Simulation summary

* pristine W(110), surface W atom (bonded to H and 10 W, and to C and Si of the adsorbate; 0.1 Å above the adsorbate-free surface's top heavy atom; one of 2 alike) beside reacted SiMe3Cl (split into C3H9Si (on W) and Cl (on W)), coverage 0.88 per nm²: PBEsol ΔSCF on r²SCAN+rVV10 geometries (remark: its lab check passed, but had no case like this; other products may be lower) W 4f7/2 BE (vs. E_F, one-point calibration to experiment) 31.33 eV, W 4f7/2 chemical shift referenced to the substrate's own W 4f7/2 line -0.06 eV